Relaxed structures from a DFT study of Bi on As's site at the As core of the Frank partial of vacancy type in GaAs (F-43m)

They can include metastable forms and reference structures, such as a clean host or a free molecule. Learned potentials proposed many of the starting structures, and made any amorphous part.

The defect in the dipole's cell (As307BiGa308, charge +2), relaxed in r2SCAN:
616
Lattice="21.3215 -21.2769 -1.8854 20.0624 21.2769 1.9412 0 0 16.0337" pbc="T T T"
Ga 10.268 -3.691 -0.081
Ga 23.97 -14.359 0.045
As 23.998 -11.895 0.047
Ga 26.327 -11.076 0.028
As 26.304 -8.609 0.038
As 19.389 -8.517 0.046
Ga 21.713 -7.775 0.046
Ga 28.528 -7.595 0.029
Ga 14.823 -7.413 0.033
Ga 7.86 -6.67 0.029
As 21.712 -5.328 0.035
As 28.497 -5.19 0.031
As 14.849 -4.979 0.022
Ga 24.013 -4.562 0.035
Ga 17.198 -4.352 0.031
As 7.899 -4.206 0.016
Ga 30.548 -3.882 0.047
Ga 3.352 -2.995 0.02
As 24.109 -2.126 0.024
As 17.254 -1.931 0.034
Ga 29.529 -1.69 0.021
Ga 19.569 -1.185 0.03
Ga 26.364 -1.219 0.013
Ga 12.685 -0.853 0.003
As 3.492 -0.518 0.035
As 37.718 -0.358 0.042
As 19.114 -18.351 0.081
Ga 21.502 -17.593 0.081
As 21.605 -15.131 0.06
Ga 16.958 -14.118 0.066
As 17.014 -11.653 0.056
Ga 19.363 -10.968 0.056
Ga 12.441 -10.426 0.063
As 12.452 -7.971 0.066
As 33.072 -7.426 0.074
Ga 35.282 -6.245 0.074
As 35.284 -3.723 0.061
Ga 37.648 -2.851 0.057
As 12.76 1.443 0.754
As 11.544 4.748 1.637
Ga 13.943 5.254 1.944
As 22.853 -8.609 2.05
As 15.933 -8.286 2.05
Ga 25.162 -7.794 2.045
As 8.963 -7.588 2.038
Ga 11.315 -6.988 2.04
As 25.151 -5.339 2.039
As 18.301 -5.204 2.04
As 11.329 -4.505 2.031
Ga 20.617 -4.472 2.04
Ga 27.396 -4.388 2.037
Ga 13.742 -4.161 2.043
As 4.505 -3.861 2.023
Ga 6.891 -3.198 2.039
As 20.694 -2.033 2.029
As 27.723 -1.958 2.03
As 13.719 -1.77 2.043
Ga 23.003 -1.261 2.03
Ga 16.086 -1.091 2.011
As 7.167 -0.691 2.049
As 34.077 -0.299 2.036
Ga 4.811 0.289 2.003
Ga 38.959 0.448 2.043
Ga 31.884 0.988 2.019
As 22.988 1.167 2.015
As 16.255 1.307 2.006
Ga 25.295 1.947 2.013
Ga 18.523 2.091 2.004
As 4.962 2.79 1.978
As 32.162 3.469 2.009
Ga 7.364 3.561 2.01
Ga 34.549 4.022 2.014
As 25.299 4.353 2.003
As 18.505 4.52 1.984
Ga 27.648 4.914 2.003
Ga 20.803 5.295 1.991
As 7.308 6.144 2.01
As 34.661 6.506 2.001
As 27.728 7.348 1.992
As 14.098 7.668 2.009
As 20.843 7.732 1.983
Ga 30.11 7.848 1.995
Ga 23.16 8.468 1.984
Ga 16.342 8.59 2.006
As 9.513 10.077 1.989
As 30.13 10.304 1.985
As 23.186 10.908 1.976
As 16.319 11.032 1.977
Ga 11.692 11.35 1.987
Ga 25.527 11.582 1.977
Ga 18.623 11.861 1.977
As 25.558 14.025 1.965
As 18.642 14.316 1.961
Ga 20.98 15.088 1.963
As 21.043 17.545 1.952
As 22.683 -18.421 2.089
Ga 17.948 -17.501 2.084
As 25.09 -15.162 2.084
As 18.077 -15.024 2.069
Ga 20.441 -14.293 2.067
Ga 27.412 -14.302 2.098
As 20.498 -11.83 2.059
As 27.48 -11.79 2.072
As 13.558 -11.353 2.057
Ga 22.839 -11.07 2.056
Ga 15.915 -10.737 2.059
Ga 29.653 -10.532 2.092
As 29.736 -8.082 2.073
Ga 18.283 -7.643 2.05
Ga 31.882 -6.754 2.074
As 31.879 -4.232 2.057
Ga 34.066 -2.912 2.055
Ga 9.321 7.616 2.227
As 12.598 1.684 3.251
Ga 14.954 2.106 3.886
As 17.504 17.591 3.949
As 19.972 20.863 3.937
Ga 12.448 -10.412 4.044
As 12.457 -7.957 4.021
Ga 7.871 -6.654 4.045
As 21.717 -5.332 4.046
Ga 24.02 -4.57 4.049
Ga 17.197 -4.336 4.039
As 7.918 -4.182 4.048
Ga 3.355 -2.969 4.015
As 24.109 -2.132 4.04
As 17.246 -1.915 4.01
Ga 29.523 -1.691 4.009
Ga 19.563 -1.177 4.016
Ga 26.365 -1.228 4.044
Ga 12.715 -0.642 4.014
As 3.503 -0.485 3.986
As 37.716 -0.358 4.046
Ga 1.164 0.384 3.983
As 30.546 0.49 4.028
Ga 35.371 0.516 4.031
As 26.403 1.15 4.028
As 19.554 1.255 4.039
Ga 21.856 2.009 4.016
As 8.591 2.821 4.009
As 35.625 3.043 4.023
Ga 3.75 3.638 3.978
As 28.739 4.109 4.026
Ga 10.75 4.359 3.998
As 21.901 4.443 4.001
As 15.097 4.513 3.955
Ga 31.13 4.468 4.025
Ga 24.211 5.184 4.018
Ga 17.373 5.344 3.977
As 31.219 6.925 4.004
Ga 33.587 7.464 4.009
As 24.272 7.613 3.989
As 17.459 7.776 3.999
Ga 12.808 8.24 3.991
Ga 26.615 8.261 3.974
Ga 19.752 8.579 3.998
As 12.88 10.701 3.988
As 26.646 10.694 3.975
As 19.759 11.026 3.981
Ga 29.023 11.23 3.986
Ga 15.123 11.769 3.978
Ga 22.083 11.786 3.98
As 15.147 14.25 3.963
As 22.124 14.24 3.969
Ga 24.477 14.947 3.974
Ga 17.469 15.123 3.962
Ga 19.874 18.387 3.951
As 19.112 -18.354 4.092
Ga 21.498 -17.597 4.096
As 21.575 -15.134 4.087
Ga 23.922 -14.357 4.094
Ga 16.962 -14.123 4.073
As 23.971 -11.893 4.077
As 17.019 -11.659 4.062
Ga 26.283 -11.052 4.082
Ga 19.37 -10.971 4.068
As 26.286 -8.591 4.068
As 19.394 -8.519 4.055
Ga 21.72 -7.78 4.058
Ga 28.5 -7.562 4.085
Ga 14.827 -7.402 4.062
As 33.071 -7.42 4.079
Ga 35.282 -6.245 4.075
As 28.482 -5.165 4.06
As 14.85 -4.966 4.062
Ga 30.547 -3.883 4.065
As 35.282 -3.724 4.058
Ga 10.28 -3.629 4.126
Ga 37.645 -2.851 4.063
Ga 8.338 0.213 4.11
As 10.675 6.929 4.08
As 10.387 -1.197 4.754
Ga 28.621 1.818 4.785
As 8.984 -7.591 6.042
Ga 11.368 -7.1 6.047
As 18.296 -5.207 6.043
As 11.413 -4.667 6.034
Ga 20.612 -4.475 6.046
Ga 13.743 -3.999 6.035
As 4.485 -3.851 6.021
Ga 6.851 -3.147 6.024
As 20.663 -2.039 6.033
As 13.851 -1.545 6.019
Ga 22.977 -1.27 6.036
Ga 16.201 -1.029 6.024
As 6.955 -0.597 6.013
As 34.136 -0.331 6.045
Ga 4.679 0.343 6.005
Ga 31.943 0.867 6.031
As 22.942 1.157 6.019
As 16.027 1.374 6.007
Ga 25.22 1.909 6.018
Ga 18.365 2.109 6.013
As 4.942 2.829 5.988
As 32.16 3.405 6.018
As 11.98 3.575 5.995
Ga 7.344 3.663 5.988
Ga 34.536 4.012 6.026
As 25.333 4.337 6.007
As 18.48 4.534 5.999
Ga 27.669 5.048 6.007
Ga 13.885 5.097 5.99
Ga 20.789 5.285 6.003
As 7.32 6.222 5.975
As 34.662 6.498 6.015
As 27.717 7.446 5.998
As 14.008 7.538 5.973
Ga 9.429 7.622 5.984
As 20.865 7.725 5.994
Ga 30.116 7.866 6.002
Ga 16.262 8.526 5.984
Ga 23.177 8.473 5.995
As 9.511 10.089 5.978
As 30.139 10.319 5.993
As 23.197 10.913 5.984
As 16.291 10.985 5.978
Ga 11.671 11.365 5.978
Ga 25.542 11.573 5.987
Ga 18.601 11.842 5.979
As 25.573 14.025 5.979
As 18.633 14.303 5.967
Ga 20.975 15.089 5.968
As 21.046 17.549 5.955
As 22.686 -18.42 6.106
Ga 17.946 -17.5 6.095
As 25.115 -15.16 6.1
As 18.071 -15.023 6.086
Ga 20.432 -14.293 6.094
Ga 27.45 -14.302 6.099
As 20.498 -11.83 6.08
As 27.483 -11.793 6.096
As 13.548 -11.332 6.061
Ga 22.837 -11.067 6.09
Ga 15.915 -10.755 6.065
Ga 29.67 -10.573 6.117
As 22.852 -8.607 6.072
As 15.937 -8.31 6.053
As 29.746 -8.113 6.088
Ga 25.161 -7.792 6.083
Ga 18.282 -7.645 6.056
Ga 31.882 -6.763 6.087
As 25.151 -5.337 6.063
Ga 27.397 -4.387 6.076
As 31.881 -4.236 6.068
Ga 34.081 -2.933 6.064
As 27.74 -1.96 6.053
Ga 38.966 0.445 6.052
As 10.385 -1.197 7.287
Ga 28.62 1.819 7.257
Ga 10.279 -3.626 7.935
Ga 8.34 0.218 7.911
As 10.665 6.944 7.896
As 19.997 20.87 7.944
Ga 14.824 -7.404 8.039
Ga 7.871 -6.653 8.033
As 14.848 -4.968 8.013
Ga 17.195 -4.337 8.042
As 7.918 -4.182 8.007
Ga 3.359 -2.969 8.025
As 24.105 -2.125 8.042
As 17.244 -1.915 8.044
Ga 29.526 -1.692 8.047
Ga 19.561 -1.178 8.044
Ga 26.361 -1.219 8.038
Ga 12.715 -0.646 8.019
As 3.505 -0.484 8.028
Ga 1.166 0.385 8.019
As 30.541 0.492 8.03
As 26.4 1.159 8.015
As 19.555 1.254 7.991
Ga 21.856 2.009 8.017
As 8.593 2.834 7.976
As 35.626 3.039 8.031
Ga 3.755 3.641 7.994
As 28.739 4.116 7.994
Ga 10.736 4.406 7.959
As 21.902 4.442 8.008
As 15.104 4.503 8.023
Ga 31.131 4.469 8.005
Ga 24.212 5.184 7.992
Ga 17.377 5.342 8.018
As 31.219 6.926 8.005
Ga 33.584 7.478 8.012
As 24.277 7.613 8.001
As 17.448 7.774 7.98
Ga 12.813 8.229 7.955
Ga 26.619 8.259 8.019
Ga 19.744 8.579 7.985
As 12.877 10.693 7.965
As 26.648 10.692 8
As 19.756 11.026 7.981
Ga 29.022 11.23 7.996
Ga 15.118 11.768 7.972
Ga 22.082 11.788 7.983
As 22.121 14.242 7.973
As 15.145 14.252 7.966
Ga 24.472 14.954 7.973
Ga 17.469 15.125 7.968
As 17.508 17.595 7.955
Ga 19.881 18.394 7.957
As 19.113 -18.352 8.102
Ga 21.5 -17.593 8.107
As 21.598 -15.132 8.101
Ga 23.959 -14.358 8.116
Ga 16.957 -14.12 8.088
As 23.998 -11.894 8.101
As 17.015 -11.656 8.075
Ga 26.327 -11.074 8.132
Ga 19.363 -10.968 8.078
Ga 12.442 -10.42 8.074
As 26.304 -8.608 8.094
As 19.389 -8.517 8.064
As 12.454 -7.963 8.075
Ga 21.712 -7.774 8.07
Ga 28.534 -7.606 8.122
As 33.074 -7.44 8.083
Ga 35.28 -6.253 8.085
As 21.711 -5.327 8.054
As 28.501 -5.197 8.081
Ga 24.011 -4.561 8.061
Ga 30.548 -3.884 8.078
As 35.283 -3.73 8.074
Ga 37.645 -2.854 8.072
As 37.716 -0.36 8.058
Ga 35.372 0.513 8.057
Ga 14.967 2.097 8.128
As 12.61 1.688 8.761
Ga 9.443 7.562 9.869
As 8.963 -7.588 10.044
Ga 11.315 -6.988 10.049
As 18.297 -5.202 10.048
As 11.329 -4.505 10.035
Ga 13.741 -4.161 10.029
As 4.505 -3.862 10.025
Ga 6.891 -3.2 10.011
As 20.691 -2.031 10.04
As 13.72 -1.768 10
Ga 22.998 -1.256 10.045
Ga 16.09 -1.091 10.041
As 7.167 -0.693 9.974
Ga 4.812 0.289 10.01
Ga 31.886 0.987 10.037
As 22.987 1.171 10.025
As 16.263 1.306 10.017
Ga 25.293 1.952 10.026
Ga 18.53 2.09 10.024
As 4.966 2.791 9.999
As 32.162 3.468 10.026
Ga 7.367 3.569 9.973
Ga 34.549 4.02 10.031
As 25.299 4.357 10.014
As 18.51 4.519 10.017
Ga 27.649 4.915 10.017
Ga 13.993 5.263 10.037
Ga 20.808 5.296 10.014
As 7.359 6.149 9.965
As 34.66 6.505 10.019
As 27.731 7.349 10.009
As 14.081 7.668 9.952
As 20.852 7.733 9.995
Ga 30.113 7.848 10.011
Ga 23.167 8.472 9.999
Ga 16.333 8.591 9.972
As 9.539 10.028 9.997
As 30.133 10.305 10
As 23.193 10.914 9.99
As 16.312 11.031 9.978
Ga 11.693 11.335 9.974
Ga 25.534 11.591 9.991
Ga 18.62 11.863 9.981
As 25.569 14.037 9.977
As 18.644 14.318 9.973
Ga 20.984 15.096 9.975
As 21.05 17.555 9.964
As 22.693 -18.427 10.109
Ga 17.946 -17.502 10.104
As 25.17 -15.182 10.114
As 18.073 -15.026 10.093
Ga 27.545 -14.366 10.11
Ga 20.436 -14.294 10.099
As 20.493 -11.831 10.085
As 27.562 -11.847 10.131
As 13.555 -11.353 10.069
Ga 22.831 -11.066 10.092
Ga 15.911 -10.737 10.072
As 22.849 -8.606 10.077
As 15.93 -8.286 10.057
As 29.792 -8.204 10.111
Ga 25.158 -7.788 10.086
Ga 18.279 -7.641 10.063
Ga 31.886 -6.783 10.095
As 25.148 -5.333 10.067
Ga 20.612 -4.468 10.054
Ga 27.394 -4.381 10.071
As 31.888 -4.253 10.073
Ga 34.067 -2.921 10.071
As 27.722 -1.953 10.054
As 34.076 -0.303 10.053
Ga 38.958 0.448 10.058
Ga 29.815 -10.7 10.237
As 11.585 4.728 10.354
As 12.777 1.437 11.249
As 10.89 6.784 11.651
Ga 15.054 2.124 11.938
Ga 11.009 2.961 11.944
As 19.972 20.864 11.949
As 12.454 -7.965 12.031
As 7.9 -4.208 12.039
Ga 3.349 -2.996 12.02
As 17.255 -1.93 12.025
Ga 29.532 -1.696 12.028
Ga 19.57 -1.183 12.034
Ga 12.687 -0.854 12.038
As 3.489 -0.519 11.979
Ga 1.163 0.379 11.995
As 30.546 0.489 12.045
Ga 35.371 0.514 12.048
As 26.401 1.158 12.042
Ga 21.868 2.009 12.032
As 8.533 2.51 11.969
As 35.624 3.041 12.041
Ga 3.769 3.616 12.004
As 28.739 4.11 12.042
As 21.915 4.443 12.018
As 15.114 4.52 12.04
Ga 31.13 4.469 12.041
Ga 24.221 5.187 12.034
Ga 17.403 5.347 12.024
As 31.217 6.926 12.022
Ga 33.585 7.465 12.024
As 24.271 7.615 12.007
As 17.448 7.779 11.985
Ga 12.895 8.297 11.953
Ga 26.614 8.263 11.991
Ga 19.747 8.58 11.999
As 12.887 10.741 11.994
As 26.646 10.695 11.99
As 19.753 11.027 11.99
Ga 29.023 11.231 11.999
Ga 15.132 11.778 11.981
Ga 22.08 11.786 11.992
As 22.123 14.24 11.981
As 15.155 14.256 11.973
Ga 24.477 14.946 11.983
Ga 17.474 15.126 11.975
As 17.507 17.594 11.963
Ga 19.876 18.388 11.964
As 19.117 -18.354 12.109
Ga 21.505 -17.601 12.112
As 21.604 -15.138 12.1
Ga 23.966 -14.367 12.102
Ga 16.954 -14.121 12.091
As 23.991 -11.901 12.091
As 17.01 -11.656 12.078
Ga 26.317 -11.082 12.095
Ga 19.358 -10.968 12.083
Ga 12.445 -10.417 12.057
As 26.306 -8.612 12.082
As 19.385 -8.517 12.07
Ga 21.708 -7.773 12.074
Ga 28.534 -7.599 12.089
Ga 14.824 -7.409 12.068
As 33.095 -7.413 12.093
Ga 7.86 -6.673 12.051
Ga 35.295 -6.237 12.089
As 21.709 -5.326 12.061
As 28.499 -5.195 12.069
As 14.85 -4.975 12.055
Ga 24.009 -4.559 12.064
Ga 17.198 -4.35 12.053
Ga 30.552 -3.888 12.076
Ga 10.27 -3.697 12.144
As 35.29 -3.72 12.074
Ga 37.65 -2.847 12.078
As 24.105 -2.123 12.054
Ga 26.361 -1.219 12.058
As 37.718 -0.355 12.063
Ga 8.226 0.025 12.101
As 19.57 1.248 12.051
As 10.346 -1.278 12.773
Ga 28.621 1.818 12.799
Ga 9.93 5.955 13.774
As 7.427 5.882 13.949
Ga 29.81 -10.671 13.994
As 4.453 -3.893 14.039
Ga 6.821 -3.245 14.041
As 13.867 -1.63 14.04
Ga 16.215 -1.071 14.044
As 6.889 -0.738 14.029
Ga 4.631 0.25 14.021
Ga 31.944 0.869 14.046
As 22.948 1.158 14.037
As 16.072 1.336 14.031
Ga 25.224 1.912 14.035
Ga 18.407 2.098 14.032
As 4.933 2.71 14.002
Ga 7.349 3.396 13.998
As 32.159 3.406 14.035
Ga 34.534 4.013 14.042
As 11.555 4.074 14
As 25.338 4.34 14.025
As 18.516 4.524 14.021
Ga 27.673 5.05 14.023
Ga 13.847 5.159 14.013
Ga 20.817 5.286 14.022
As 34.657 6.499 14.032
As 27.714 7.447 14.015
As 14.032 7.596 13.977
As 20.85 7.726 14.009
Ga 30.113 7.868 14.019
Ga 16.296 8.545 13.984
Ga 23.165 8.471 14.01
As 9.804 9.768 14.016
As 30.135 10.32 14.009
As 23.187 10.909 13.999
As 16.292 11.003 13.993
Ga 11.647 11.378 13.994
Ga 25.534 11.565 14.001
Ga 18.603 11.845 13.992
As 25.561 14.014 13.991
As 18.633 14.304 13.982
Ga 20.973 15.082 13.982
As 21.04 17.541 13.968
As 22.697 -18.425 14.118
Ga 17.946 -17.499 14.109
As 25.196 -15.179 14.081
As 18.072 -15.022 14.096
Ga 27.585 -14.357 14.074
Ga 20.435 -14.294 14.095
As 20.493 -11.83 14.087
As 27.568 -11.839 14.065
As 13.544 -11.332 14.079
Ga 22.831 -11.065 14.085
Ga 15.909 -10.751 14.082
As 22.849 -8.604 14.077
As 15.931 -8.306 14.07
As 29.788 -8.184 14.078
Ga 25.159 -7.788 14.073
As 8.972 -7.598 14.06
Ga 18.277 -7.649 14.073
Ga 11.363 -7.136 14.064
Ga 31.888 -6.774 14.092
As 25.149 -5.332 14.066
As 18.294 -5.212 14.061
As 11.414 -4.714 14.052
Ga 20.609 -4.477 14.063
Ga 27.397 -4.381 14.065
As 31.889 -4.245 14.082
Ga 13.752 -4.071 14.053
Ga 34.082 -2.936 14.08
As 20.668 -2.041 14.052
As 27.741 -1.954 14.055
Ga 22.98 -1.269 14.054
As 34.136 -0.332 14.062
Ga 38.969 0.445 14.069
As 10.341 -1.276 15.301
Ga 28.62 1.822 15.272
Ga 8.224 0.035 15.953
Ga 1.165 0.379 16.04
As 30.541 0.495 16.044
As 19.568 1.246 16.019
As 26.402 1.158 16.032
Ga 21.867 2.007 16.039
As 8.527 2.524 16.043
As 35.625 3.04 16.046
Ga 3.774 3.618 15.997
As 28.738 4.117 16.012
As 21.915 4.44 16.029
As 15.101 4.515 15.992
Ga 31.13 4.47 16.022
Ga 24.221 5.183 16.013
Ga 17.389 5.347 16.009
As 31.216 6.928 16.022
Ga 33.58 7.479 16.029
As 24.269 7.611 16.017
As 17.426 7.779 16.009
Ga 26.612 8.256 16.036
Ga 13.048 8.433 16.017
Ga 19.73 8.573 16.007
As 26.64 10.688 16.017
As 12.928 10.834 15.996
As 19.744 11.019 16.001
Ga 29.014 11.225 16.013
Ga 15.17 11.829 16.006
Ga 22.07 11.773 16.002
As 22.104 14.223 15.991
As 15.169 14.294 15.987
Ga 24.452 14.923 15.99
Ga 17.488 15.145 15.987
As 17.517 17.609 15.973
Ga 19.889 18.396 15.974
As 20.002 20.869 15.96
Ga 35.372 0.515 16.072
Ga 15.042 2.121 16.116
Ga 11 2.996 16.092
Bi 10.751 7.02 16.117
